Simulation summary

Task: estimate the GFN1-xTB (tight binding) result for MoTi5N6 (P-3m1, #164).
Answer: minimum optical phonon frequency ω_min at the Γ point (imaginary modes negative) -154.0 cm-1

Q: What does r²SCAN give for Zn3Cd3S2Te4 (Cm, #8) ((001) plane strained biaxially by +1.5%, remaining dimensions unchanged)?
A: The minimum optical phonon frequency ω_min at the Γ point (imaginary modes negative) is 26.76 cm-1.

Task: estimate the HSE result for C54 titanium disilicide.
Answer: minimum optical phonon frequency ω_min at the Γ point (imaginary modes negative) 195.2 cm-1

Task: estimate the LDA result for Sr2Sn (Fm-3m).
Answer: minimum optical phonon frequency ω_min at the Γ point (imaginary modes negative) 111.6 cm-1

Q: What does GGA-PBEsol give for Ba2MgCdZn2Se6 (C2/m) (+1.6% biaxial strain in the (010) plane)?
A: The minimum optical phonon frequency ω_min at the Γ point (imaginary modes negative) is 35.56 cm-1, the orientationally averaged electronic relative permittivity ε_r,∞ is 6.959 and the zero-frequency electronic refractive index (directional average) is 2.638.

Task: estimate the r²SCAN result for MgHgZn2Te4 (I-4).
Answer: minimum optical phonon frequency ω_min at the Γ point (imaginary modes negative) 38.00 cm-1, Tr(κ_L)/3 at 300 K 2.488 W/mK, κ_L perpendicular to c at 300 K 2.608 W/mK, lattice thermal conductivity parallel to c (300 K) 2.248 W/mK and lattice thermal conductivity (κ_xx + κ_yy + κ_zz)/3 at 300 K with one isotope per element 2.522 W/mK

Q: What does GGA-PBEsol give for SrYF5 (P-1)?
A: The minimum optical phonon frequency ω_min at the Γ point (imaginary modes negative) is -127.9 cm-1, the orientationally averaged electronic relative permittivity ε_r,∞ is 2.235 and the zero-frequency electronic refractive index (directional average) is 1.495.

Task: estimate the HSE result for GaCoMn2 (F-43m, #216) (+2.4% equibiaxial strain in (001)).
Answer: minimum optical phonon frequency ω_min at the Γ point (imaginary modes negative) 145.4 cm-1

Task: estimate the vdW-DF-C09 result for IrCa2H5 (I4mm, #107).
Answer: minimum optical phonon frequency ω_min at the Γ point (imaginary modes negative) 158.7 cm-1

Task: estimate the PBE0-1/3 result for ThLiNSe (R-3m, #166).
Answer: minimum optical phonon frequency ω_min at the Γ point (imaginary modes negative) 85.41 cm-1

Task: estimate the GGA-PBEsol result for AlAgCo2 (P3m1, #156).
Answer: minimum optical phonon frequency ω_min at the Γ point (imaginary modes negative) 73.68 cm-1

Task: estimate the optB88-vdW result for ordered Sn0.5Ge1.5O3 (R3, #146) (1 GPa).
Answer: minimum optical phonon frequency ω_min at the Γ point (imaginary modes negative) 125.9 cm-1

Q: What does MACE-MPA-0 (machine-learned potential) give for ordered CdSiP1.5As0.5 (C2, #5)?
A: The minimum optical phonon frequency ω_min at the Γ point (imaginary modes negative) is 60.30 cm-1.

Task: estimate the GGA-PBEsol result for YTiInAl (P4mm) (remark: not the ground state).
Answer: minimum optical phonon frequency ω_min at the Γ point (imaginary modes negative) 118.7 cm-1

Q: What does PET-MAD-S 1.6 (machine-learned potential) give for InCaGeH (P3m1, #156)?
A: The minimum optical phonon frequency ω_min at the Γ point (imaginary modes negative) is 118.3 cm-1.

Task: estimate the HSE result for Cu2CdGeS2Te2 (Fmm2).
Answer: minimum optical phonon frequency ω_min at the Γ point (imaginary modes negative) 46.83 cm-1